Relaxed structures from a DFT study of these cases:
- C on O's site with added H near the interface of amorphous Al2O3 on amorphous InGaZnO4
- C on O's site near the interface of amorphous Al2O3 on amorphous InGaZnO4

They can include metastable forms and reference structures, such as a clean host or a free molecule. Learned potentials proposed many of the starting structures, and made any amorphous part.

A periodic cell (Al52CGa20In20O157Zn20, charge +1, net moment 1 μB), relaxed in HSE06:
270
Lattice="11 0 0 0 11 0 0 0 25.6374" pbc="T T T"
C 5.453 6.772 0.009
O 0.223 9.917 0.223
Ga 8.323 3.719 0.262
O 7.555 9.448 0.335
In 2.53 3.905 0.495
Zn 6.863 0.249 0.623
Zn 3.624 0.526 0.691
O 8.914 5.339 1.002
In 10.902 6.099 1.126
O 1.291 7.719 1.114
In 9.415 9.065 1.138
O 5.866 3.298 1.182
Ga 5.493 5.196 1.236
In 3.399 7.495 1.157
O 3.627 5.364 1.515
O 3.073 2.205 1.626
O 9.059 2.679 1.595
O 3.313 9.746 1.562
O 0.404 0.921 1.724
Zn 10.965 2.841 1.651
Zn 1.445 9.744 1.81
O 5.553 0.36 2.098
O 0.821 4.458 2.206
O 9.679 7.473 2.544
Ga 5.789 2.102 2.557
O 8.856 10.493 2.63
O 6.337 5.629 2.909
Zn 8.408 5.745 2.871
O 4.415 7.73 3.024
Ga 10.422 0.29 3.144
Ga 2.893 2.009 3.428
In 4.375 9.915 3.392
Zn 8.81 2.82 3.518
O 0.453 9.701 3.506
O 1.187 6.716 3.689
O 7.139 1.918 3.792
O 4.63 2.681 3.892
Ga 10.826 7.921 3.942
Ga 1.369 4.855 3.957
O 2.956 0.318 4.08
Zn 5.022 4.706 4.12
O 9.186 4.548 4.218
Zn 3.004 7.104 4.291
In 6.108 7.416 4.339
O 6.177 9.48 4.3
O 10.083 1.517 4.431
O 1.692 2.98 4.358
In 7.635 10.931 4.425
O 3.217 5.174 4.616
Zn 1.702 10.116 5.004
O 7.943 6.977 5.115
O 3.119 8.82 5.13
Ga 5.715 2.349 5.528
Zn 0.096 2.784 5.63
O 6.208 4.144 5.569
O 10.723 8.058 5.734
O 0.787 4.813 5.83
O 8.934 10.162 5.852
In 8.254 5.044 5.962
O 6.671 0.909 6.086
O 5.111 6.803 6.105
In 2.739 3.954 6.335
O 4.116 2.252 6.554
Zn 0.328 6.46 6.688
In 8.782 8.229 6.706
O 1.006 10.657 6.754
In 3.966 8.264 6.966
In 9.958 0.396 7.144
Zn 2.764 0.848 7.098
O 9.732 2.498 7.136
O 1.464 2.467 7.167
Zn 5.631 5.341 7.396
O 9.46 6.252 7.383
O 4.245 10.343 7.366
O 1.857 7.561 7.581
O 7.456 4.448 7.801
O 7.052 8.793 7.838
Ga 0.932 9.15 7.847
In 6.414 10.816 7.813
O 3.955 4.45 7.955
O 8.382 0.381 8.547
In 8.042 2.57 8.542
Ga 4.355 2.689 8.516
O 10.207 8.916 8.46
O 6.034 1.906 8.659
In 0.233 3.036 8.775
Zn 8.58 5.533 9.014
O 3.301 1.14 9.088
O 4.236 8.278 9.078
Ga 3.891 10.169 9.248
O 10.891 0.983 9.31
O 5.904 6.059 9.294
O 1.99 9.69 9.336
O 9.461 3.83 9.642
Zn 2.268 7.532 9.58
In 6.319 8.095 9.652
O 5.644 10.412 9.938
Zn 1.609 0.482 9.993
O 1.622 3.902 10.011
Ga 9.995 7.966 10.073
O 8.331 7.092 10.209
O 4.474 3.397 10.361
Ga 4.687 5.255 10.385
O 0.47 6.947 10.397
In 9.338 0.249 10.523
Zn 5.992 1.405 10.578
O 7.924 1.787 10.712
O 3.19 6.37 10.793
Ga 2.816 3.002 11.166
O 9.744 9.378 11.291
O 2.074 1.391 11.593
In 1.194 5.346 11.614
In 9.145 3.109 11.703
O 3.41 9.326 11.825
O 5.404 5.899 12.044
Zn 7.496 6.379 11.976
Ga 4.218 7.487 11.992
O 5.92 8.421 11.983
O 5.187 1.225 12.288
O 10.949 3.705 12.296
Zn 5.062 10.31 12.277
O 10.079 1.034 12.483
O 2.804 4.195 12.536
O 8.081 4.662 12.477
Ga 0.883 1.242 12.956
Ga 9.804 8.92 13.091
O 8.299 7.784 13.251
Ga 2.296 9.114 13.3
Zn 4.329 4.847 13.441
O 0.544 8.282 13.42
O 3.242 7.357 13.52
Ga 5.946 2.019 13.71
O 0.603 5.622 13.653
O 7.807 2.207 13.79
Ga 6.681 8.456 13.801
O 1.503 10.751 13.849
O 5.866 3.821 14.046
Al 0.054 4.012 14.091
Al 7.724 4.09 14.101
O 6.264 10.207 14.072
O 0.83 2.416 14.324
O 9.509 9.995 14.552
Al 0.648 6.996 14.653
In 9.293 1.098 14.783
O 9.416 3.853 14.859
O 7.439 5.595 15.084
O 3.074 9.241 15.101
O 5.72 7.619 15.239
O 4.107 5.699 15.343
Al 3.618 7.516 15.326
O 5.33 1.458 15.398
O 10.19 7.268 15.593
Al 1.899 10.453 15.592
Al 6.186 10.936 15.678
O 3.048 3.387 15.791
Al 5.798 5.714 15.847
O 1.959 6.779 15.766
O 0.667 4.254 16.019
Al 9.809 9.008 16.022
Al 1.371 2.508 16.056
Al 2.44 5.042 16.067
Al 8.638 6.512 16.053
O 7.831 0.323 16.225
O 2.208 0.989 16.292
O 8.173 8.273 16.341
Al 4.585 2.777 16.397
O 0.442 9.689 16.355
O 10.488 1.883 16.466
Al 9.795 3.586 16.669
O 5.718 4.125 16.797
O 5.521 9.764 16.802
Al 6.5 8.231 16.93
O 8.06 2.844 17.24
O 8.937 5.174 17.208
O 3.943 7.673 17.287
O 6.646 6.407 17.38
Al 7.269 4.364 17.614
O 2.714 10.179 17.717
Al 7.9 1.183 17.767
O 2.5 5.205 17.839
Al 4.168 9.32 17.834
O 4.262 1.947 17.908
O 1.519 2.581 18.043
Al 2.613 1.056 18.12
Al 0.967 9.592 18.061
Al 2.702 6.877 18.306
O 10.325 3.533 18.492
O 1.353 7.958 18.549
O 6.476 0.58 18.635
O 10.182 9.108 18.558
Al 10.883 1.805 18.656
Al 1.166 4.302 18.664
O 6.729 8.516 18.708
O 0.851 0.202 18.841
O 9.317 0.847 18.761
O 0.139 5.75 18.95
Al 7.207 6.81 19.141
Al 9.46 5.063 19.207
O 7.457 4.768 19.329
O 8.944 6.846 19.323
Al 10.69 7.456 19.279
Al 5.095 1.552 19.438
O 4.541 9.372 19.628
Al 9.496 10.328 19.641
Al 6.379 9.999 19.759
O 3.305 0.921 19.875
O 3.442 6.759 19.918
O 1.95 4.226 20.344
O 5.938 6.42 20.337
O 0.47 1.922 20.45
O 5.925 2.863 20.433
O 7.993 10.195 20.468
Al 0.995 0.192 20.716
Al 4.835 7.793 20.7
Al 6.159 4.668 20.761
O 5.555 0.397 20.851
O 9.755 4.702 20.937
O 2.111 9.726 20.893
Al 3.763 10.532 20.906
O 0.071 7.497 21.013
Al 2.948 5.518 21.066
O 10.452 10.381 21.077
O 6.19 8.817 21.434
Al 1.331 3.001 21.474
Al 6.586 1.708 21.763
O 4.391 4.707 21.77
Al 0.027 5.78 21.792
Al 1.631 8.15 21.784
O 1.78 6.283 22.136
O 3.678 8.044 22.08
Al 7.596 9.644 22.088
O 8.231 2.379 22.22
O 7.185 4.923 22.255
Al 8.862 4.188 22.379
O 1.021 0.459 22.525
O 2.704 2.454 22.526
O 0.46 3.988 22.614
O 3.857 10.903 22.719
O 7.026 0.146 22.948
Al 4.134 3.388 22.936
Al 10.606 10.254 22.86
O 9.037 9.093 22.968
O 5.571 2.369 23.078
O 9.764 5.935 23.08
Al 2.478 0.836 23.316
O 0.732 8.846 23.276
Al 5.37 10.941 23.646
Al 9.295 7.483 23.724
Al 4.125 8.043 23.734
Al 8.681 1.691 23.826
Al 6.696 5.674 23.769
O 10.004 0.532 24.138
O 7.574 7.182 24.128
O 9.348 3.489 24.159
O 5.409 9.213 24.18
Al 0.113 3.897 24.303
O 5.093 6.498 24.258
O 4.1 3.571 24.694
O 2.779 8.084 24.794
O 6.818 4.33 24.858
O 2.161 0.507 24.974
Al 5.778 2.7 24.967
Al 0.975 8.41 25.023
O 5.171 0.877 25.129
Al 6.593 8.306 25.129
O 7.518 1.859 25.171
O 0.983 5.113 25.21
O 10.213 7.677 25.224
O 0.603 2.558 25.34
Al 0.446 0.734 25.483

A periodic cell (Al52CGa20In20O157Zn20), relaxed in HSE06:
270
Lattice="11 0 0 0 11 0 0 0 25.6374" pbc="T T T"
C 5.377 6.829 0.063
O 0.244 9.904 0.242
Ga 8.332 3.736 0.276
O 7.556 9.419 0.296
In 2.575 3.897 0.55
Zn 6.937 0.229 0.67
Zn 3.569 0.51 0.662
O 8.955 5.338 1.025
In 10.939 6.11 1.138
In 3.513 7.446 1.064
O 1.376 7.688 1.098
In 9.407 9.058 1.08
O 5.893 3.286 1.175
Ga 5.502 5.223 1.2
O 3.077 2.147 1.65
O 9.069 2.687 1.611
Zn 10.975 2.863 1.63
O 3.319 9.806 1.601
O 0.379 0.944 1.727
O 3.682 5.19 1.726
Zn 1.454 9.633 1.826
O 0.824 4.467 2.223
O 5.798 0.313 2.308
O 9.648 7.51 2.524
O 8.795 10.565 2.492
Ga 5.798 2.13 2.56
O 6.349 5.641 2.892
Zn 8.399 5.777 2.878
Ga 10.363 0.285 3.094
O 4.331 7.716 3.056
Ga 2.852 2.011 3.451
Zn 8.845 2.868 3.521
O 0.395 9.71 3.487
In 4.265 9.885 3.463
O 1.078 6.723 3.705
O 7.154 2.064 3.811
O 4.599 2.68 3.881
Zn 4.912 4.707 3.969
Ga 1.354 4.878 3.975
Ga 10.739 7.954 3.958
In 7.376 10.932 4.149
O 2.909 0.349 4.171
O 9.245 4.578 4.239
Zn 2.9 7.125 4.242
In 6.016 7.356 4.335
O 1.652 3.011 4.364
O 6.019 9.419 4.418
O 10.11 1.464 4.483
O 3.177 5.213 4.66
Zn 1.599 10.162 5.033
O 7.889 6.952 5.056
O 2.973 8.826 5.122
Ga 5.697 2.439 5.506
O 6.137 4.246 5.517
O 8.744 10.088 5.514
Zn 0.136 2.948 5.673
O 10.626 8.118 5.75
O 0.813 4.899 5.89
In 8.22 5.043 5.945
O 6.575 0.915 5.955
O 5.054 6.863 6.152
In 2.766 4.056 6.417
In 9.771 0.545 6.501
O 4.136 2.349 6.597
In 8.66 8.254 6.601
Zn 0.264 6.539 6.725
O 0.816 10.737 6.725
In 3.845 8.304 6.942
O 9.741 2.597 7.047
Zn 2.754 0.945 7.098
O 1.492 2.532 7.195
O 4.15 10.399 7.301
Zn 5.622 5.398 7.378
O 9.384 6.319 7.384
O 1.723 7.698 7.617
In 6.362 10.836 7.673
O 7.426 4.431 7.772
O 7.058 8.84 7.825
Ga 0.811 9.312 7.92
O 3.982 4.51 8.04
O 8.434 0.428 8.161
In 8.083 2.562 8.504
Ga 4.41 2.722 8.567
O 10.123 9.061 8.649
O 6.079 1.897 8.664
In 0.233 3.023 8.812
Zn 8.54 5.515 9.01
O 4.19 8.335 9.035
O 3.331 1.172 9.114
Ga 3.881 10.23 9.195
O 5.919 6.116 9.274
O 1.968 9.775 9.35
O 10.956 1.102 9.561
O 9.428 3.797 9.636
Zn 2.245 7.608 9.587
In 6.287 8.146 9.641
O 5.69 10.392 9.799
O 1.655 3.903 10.016
In 9.358 10.932 9.997
Zn 1.664 0.523 10.133
Ga 9.976 7.908 10.148
O 8.319 7.06 10.229
Ga 4.687 5.296 10.348
O 4.511 3.436 10.384
O 0.479 6.934 10.404
Zn 6.133 1.249 10.562
O 8.083 1.506 10.599
O 3.21 6.429 10.764
Ga 2.857 3.031 11.19
O 9.738 9.374 11.312
In 1.186 5.332 11.606
O 2.177 1.421 11.713
In 9.191 2.853 11.73
O 3.384 9.358 11.854
O 5.435 5.93 12.019
Zn 7.533 6.268 11.965
Ga 4.222 7.514 11.982
O 5.892 8.482 11.959
O 5.253 1.216 12.248
O 10.938 3.702 12.261
O 8.108 4.517 12.403
Zn 4.998 10.328 12.405
O 2.831 4.265 12.519
O 10.13 1.095 12.793
Ga 0.951 1.272 13.061
Ga 9.791 8.933 13.109
O 8.298 7.748 13.218
Ga 2.288 9.111 13.338
Zn 4.354 4.897 13.428
O 0.544 8.28 13.433
O 3.268 7.355 13.521
Ga 5.938 2.039 13.699
O 0.601 5.616 13.654
O 7.787 2.185 13.793
Ga 6.688 8.433 13.763
O 1.542 10.753 13.918
O 5.872 3.841 14.036
Al 0.062 4 14.046
Al 7.76 4.054 14.066
O 6.251 10.181 14.079
O 1.02 2.543 14.336
O 9.487 9.935 14.598
Al 0.657 6.984 14.659
In 9.312 1.067 14.787
O 9.452 3.823 14.846
O 7.478 5.57 15.051
O 3.113 9.228 15.117
O 5.749 7.6 15.224
Al 3.651 7.503 15.329
O 5.324 1.447 15.382
O 4.133 5.695 15.353
O 10.211 7.237 15.615
Al 1.951 10.44 15.653
Al 6.196 10.93 15.674
O 3.082 3.402 15.848
Al 5.836 5.676 15.822
O 1.983 6.774 15.758
Al 1.411 2.528 16.085
O 0.679 4.268 16.118
Al 2.458 5.047 16.093
Al 8.65 6.488 16.058
Al 9.833 8.972 16.056
O 7.834 0.317 16.223
O 2.244 1 16.314
O 10.539 1.877 16.449
Al 4.607 2.762 16.414
O 8.195 8.241 16.366
O 0.469 9.666 16.37
Al 9.846 3.581 16.665
O 5.758 4.096 16.787
O 5.542 9.752 16.799
Al 6.514 8.21 16.921
O 8.094 2.818 17.243
O 8.951 5.148 17.206
O 3.969 7.665 17.295
O 6.667 6.381 17.363
Al 7.3 4.332 17.618
O 2.732 10.163 17.698
Al 7.919 1.163 17.769
Al 4.194 9.311 17.837
O 4.297 1.93 17.926
O 2.531 5.212 17.862
Al 2.637 1.053 18.138
O 1.546 2.573 18.071
Al 0.984 9.577 18.075
Al 2.732 6.877 18.326
O 10.335 3.512 18.507
O 6.501 0.56 18.645
Al 1.174 4.302 18.645
O 1.374 7.947 18.565
O 10.193 9.089 18.556
O 9.343 0.821 18.749
Al 10.906 1.794 18.663
O 6.736 8.492 18.703
O 0.88 0.191 18.844
O 0.139 5.738 18.936
Al 7.216 6.786 19.136
Al 9.47 5.041 19.22
O 7.473 4.744 19.333
O 8.952 6.827 19.33
Al 10.701 7.436 19.284
Al 5.123 1.531 19.458
O 4.552 9.362 19.627
Al 9.502 10.309 19.643
Al 6.394 9.973 19.77
O 3.327 0.902 19.886
O 3.461 6.747 19.933
O 1.944 4.232 20.346
O 5.948 6.397 20.331
O 0.484 1.91 20.455
O 5.946 2.841 20.462
O 8.007 10.184 20.482
Al 1.012 0.182 20.719
Al 4.851 7.777 20.704
Al 6.173 4.652 20.784
O 5.569 0.374 20.859
O 2.126 9.725 20.901
Al 3.787 10.513 20.929
O 9.767 4.691 20.953
O 0.098 7.474 21.011
Al 2.962 5.504 21.077
O 10.468 10.371 21.067
O 6.21 8.797 21.413
Al 1.342 2.997 21.474
Al 6.596 1.683 21.799
O 4.399 4.678 21.772
Al 0.056 5.764 21.801
Al 1.655 8.146 21.8
O 3.692 8.069 22.066
Al 7.591 9.631 22.107
O 8.237 2.38 22.249
O 1.806 6.279 22.153
O 7.182 4.924 22.28
Al 8.861 4.21 22.406
O 1.022 0.456 22.522
O 2.715 2.447 22.525
O 0.491 3.986 22.626
O 3.879 10.913 22.743
Al 10.603 10.251 22.853
O 7.02 0.136 22.958
Al 4.145 3.375 22.958
O 9.048 9.098 22.968
O 5.571 2.337 23.114
O 9.798 5.926 23.088
Al 2.481 0.83 23.307
O 0.701 8.842 23.256
Al 9.315 7.478 23.714
Al 4.141 8.024 23.733
Al 5.383 10.92 23.703
Al 8.711 1.708 23.85
Al 6.659 5.698 23.8
O 7.607 7.173 24.096
O 10.016 0.526 24.151
O 9.374 3.498 24.178
O 5.067 6.497 24.183
O 5.439 9.193 24.167
Al 0.147 3.901 24.316
O 4.108 3.546 24.718
O 2.75 8.173 24.714
O 6.832 4.323 24.863
O 2.146 0.503 24.959
Al 5.801 2.685 24.993
Al 1 8.417 25
Al 6.591 8.227 25.14
O 5.201 0.843 25.216
O 7.542 1.849 25.185
O 1.031 5.1 25.235
O 10.249 7.664 25.218
O 0.612 2.551 25.345
Al 0.444 0.728 25.496

A periodic cell (Al52CGa20In20O157Zn20, charge -1, net moment 1 μB), relaxed in HSE06:
270
Lattice="11 0 0 0 11 0 0 0 25.6374" pbc="T T T"
O 7.62 9.504 0.161
O 0.267 9.904 0.238
Ga 8.294 3.784 0.255
In 2.596 3.911 0.519
Zn 6.926 0.25 0.63
C 5.619 7.04 0.55
Zn 3.574 0.529 0.653
O 8.967 5.352 1.042
In 9.402 9.07 1.042
In 10.955 6.132 1.146
In 3.577 7.485 1.051
O 1.416 7.697 1.102
O 5.912 3.322 1.179
Ga 5.546 5.269 1.287
O 9.041 2.717 1.598
Zn 10.951 2.888 1.602
O 3.318 9.848 1.624
O 0.361 0.966 1.72
O 3.079 2.164 1.651
O 3.69 5.215 1.666
Zn 1.456 9.615 1.826
O 0.806 4.475 2.239
O 5.833 0.337 2.311
O 9.645 7.537 2.522
O 8.798 10.556 2.497
Ga 5.818 2.157 2.558
Zn 8.403 5.787 2.882
O 6.364 5.574 3.043
Ga 10.36 0.293 3.084
O 4.285 7.731 3.147
Ga 2.856 2.018 3.449
Zn 8.84 2.889 3.506
O 0.398 9.724 3.494
In 4.255 9.886 3.484
O 1.042 6.725 3.732
O 7.153 2.087 3.838
O 4.605 2.682 3.889
Ga 1.336 4.878 3.982
Ga 10.718 7.978 3.966
Zn 4.907 4.702 4.057
In 7.37 10.935 4.126
O 2.916 0.367 4.201
O 9.246 4.584 4.263
Zn 2.852 7.14 4.274
In 6.006 7.36 4.342
O 1.662 3.014 4.38
O 6.014 9.431 4.437
O 10.108 1.469 4.481
O 3.159 5.219 4.679
Zn 1.585 10.187 5.037
O 7.882 6.966 5.089
O 2.93 8.838 5.178
Ga 5.697 2.417 5.514
O 8.732 10.087 5.512
O 6.121 4.221 5.599
Zn 0.121 2.946 5.666
O 10.623 8.133 5.765
O 0.8 4.89 5.904
O 6.578 0.9 5.961
In 8.203 5.051 5.957
O 5.061 6.861 6.181
In 2.753 4.04 6.418
In 9.755 0.547 6.489
O 4.129 2.333 6.605
In 8.654 8.26 6.614
Zn 0.256 6.538 6.721
O 0.8 10.743 6.739
In 3.841 8.295 6.958
Zn 2.75 0.932 7.094
O 9.737 2.591 7.056
O 1.484 2.518 7.198
O 4.155 10.394 7.318
Zn 5.615 5.382 7.396
O 9.387 6.326 7.4
O 1.71 7.684 7.636
In 6.355 10.832 7.681
O 7.441 4.438 7.803
O 7.062 8.844 7.854
Ga 0.802 9.303 7.912
O 3.964 4.497 8.051
O 8.428 0.428 8.163
In 8.082 2.561 8.512
Ga 4.4 2.712 8.569
O 6.074 1.895 8.67
O 10.117 9.062 8.659
In 0.233 3.012 8.812
Zn 8.564 5.51 9.023
O 3.321 1.167 9.122
O 4.181 8.333 9.055
Ga 3.874 10.227 9.208
O 5.901 6.112 9.285
O 1.957 9.77 9.349
O 10.947 1.107 9.593
O 9.438 3.788 9.649
Zn 2.232 7.606 9.598
In 6.279 8.137 9.654
O 5.679 10.393 9.818
O 1.654 3.89 10.023
In 9.351 10.922 9.991
Zn 1.655 0.513 10.139
O 8.315 7.053 10.238
Ga 9.97 7.904 10.154
O 4.507 3.425 10.392
Ga 4.673 5.286 10.354
O 0.468 6.927 10.413
Zn 6.128 1.253 10.567
O 8.08 1.499 10.604
O 3.197 6.421 10.772
Ga 2.853 3.017 11.198
O 9.734 9.372 11.317
In 1.181 5.321 11.608
O 2.178 1.406 11.723
In 9.201 2.838 11.733
O 3.378 9.353 11.859
O 5.428 5.924 12.023
Zn 7.527 6.258 11.971
Ga 4.216 7.508 11.984
O 5.888 8.475 11.959
O 5.245 1.213 12.253
O 10.947 3.686 12.27
O 8.112 4.507 12.397
Zn 4.997 10.323 12.397
O 2.83 4.257 12.524
O 10.132 1.084 12.805
Ga 0.954 1.259 13.075
Ga 9.791 8.929 13.112
O 8.295 7.747 13.214
Ga 2.289 9.108 13.349
Zn 4.351 4.89 13.435
O 0.544 8.276 13.434
O 3.267 7.348 13.523
O 0.584 5.613 13.646
Ga 5.935 2.031 13.704
O 7.784 2.175 13.788
Ga 6.686 8.431 13.765
O 1.546 10.745 13.937
O 5.875 3.835 14.027
Al 0.07 3.991 14.056
Al 7.761 4.046 14.06
O 6.25 10.18 14.074
O 1.032 2.536 14.34
O 9.493 9.931 14.6
Al 0.653 6.976 14.657
In 9.309 1.064 14.795
O 9.452 3.802 14.839
O 7.48 5.569 15.032
O 3.119 9.22 15.119
O 5.75 7.595 15.218
Al 3.653 7.497 15.334
O 5.324 1.443 15.387
O 4.139 5.69 15.354
O 10.207 7.231 15.612
O 1.984 6.765 15.746
Al 1.963 10.429 15.68
Al 6.192 10.923 15.675
Al 5.843 5.673 15.819
O 3.089 3.403 15.852
Al 1.421 2.525 16.091
O 0.681 4.267 16.1
Al 2.463 5.046 16.098
Al 8.641 6.486 16.057
Al 9.84 8.966 16.056
O 7.832 0.308 16.219
O 2.255 0.999 16.32
Al 4.608 2.754 16.429
O 8.197 8.244 16.355
O 0.471 9.658 16.382
O 10.544 1.874 16.452
Al 9.84 3.574 16.661
O 5.764 4.092 16.781
O 5.535 9.738 16.787
Al 6.52 8.209 16.922
O 8.091 2.799 17.231
O 8.944 5.136 17.185
O 6.679 6.381 17.346
O 3.969 7.653 17.294
Al 7.306 4.314 17.615
O 2.731 10.15 17.683
Al 7.906 1.147 17.772
Al 4.197 9.301 17.843
O 4.298 1.926 17.938
O 2.531 5.213 17.866
O 1.546 2.582 18.064
Al 0.988 9.575 18.094
Al 2.637 1.048 18.153
Al 2.744 6.874 18.345
O 10.326 3.509 18.495
O 6.492 0.527 18.631
Al 10.898 1.792 18.644
Al 1.158 4.307 18.639
O 1.38 7.938 18.559
O 10.202 9.089 18.573
O 9.338 0.811 18.741
O 6.751 8.488 18.694
O 0.882 0.209 18.822
O 0.12 5.742 18.887
Al 7.215 6.78 19.136
Al 9.466 5.04 19.226
O 7.489 4.735 19.319
O 8.951 6.826 19.329
Al 10.704 7.43 19.283
Al 5.124 1.493 19.473
O 4.556 9.336 19.616
Al 9.489 10.306 19.65
Al 6.387 9.95 19.785
O 3.339 0.864 19.886
O 3.464 6.743 19.954
O 1.888 4.252 20.34
O 5.941 6.374 20.303
O 0.47 1.923 20.439
O 6.002 2.794 20.43
O 8.002 10.178 20.49
Al 0.991 0.204 20.711
Al 4.86 7.754 20.743
Al 6.165 4.621 20.773
O 2.057 9.746 20.831
O 5.575 0.339 20.862
O 9.798 4.69 20.95
O 0.123 7.46 21.003
Al 3.757 10.436 20.951
Al 2.966 5.475 21.063
O 10.45 10.396 21.072
O 6.231 8.771 21.402
Al 1.323 3.002 21.472
O 4.386 4.556 21.624
Al 6.614 1.658 21.796
Al 0.089 5.765 21.816
Al 1.674 8.174 21.779
O 3.64 8.29 21.992
Al 7.594 9.617 22.12
O 8.263 2.358 22.244
O 7.206 4.896 22.238
O 1.854 6.295 22.155
Al 8.864 4.21 22.392
O 1.016 0.474 22.515
O 2.702 2.458 22.507
O 0.507 4 22.637
O 3.869 10.947 22.739
Al 4.153 3.367 22.919
Al 10.608 10.254 22.855
O 7.011 0.12 22.962
O 9.069 9.088 22.961
O 5.59 2.354 23.092
O 9.824 5.93 23.087
O 0.737 8.865 23.25
Al 2.476 0.852 23.301
O 5.051 6.472 23.516
Al 4.171 7.95 23.64
Al 6.587 5.744 23.711
Al 9.311 7.467 23.726
Al 5.367 10.899 23.705
Al 8.723 1.724 23.856
O 7.613 7.168 24.098
O 10.021 0.532 24.161
O 9.369 3.516 24.173
O 5.417 9.179 24.161
Al 0.138 3.92 24.321
O 4.095 3.525 24.683
O 2.795 8.101 24.691
O 6.797 4.38 24.84
O 2.147 0.521 24.955
Al 5.802 2.727 24.965
Al 1.046 8.407 24.985
Al 6.605 8.245 25.122
O 5.202 0.858 25.205
O 7.535 1.892 25.169
O 1.026 5.107 25.247
O 10.281 7.662 25.211
O 0.606 2.561 25.338
Al 0.446 0.733 25.493
